[HSE06 hybrid DFT] V_O–H complex near the a-HfO2/a-SiO2 interface, a-HfO2 side of interface 1, d = 2.7 Å (remark: one site in one model; a metastable level; includes a wider rearrangement of the stack; this method missed its lab check): E(0/-1) − EV, with EV of amorphous HfO2 = 4.34 eV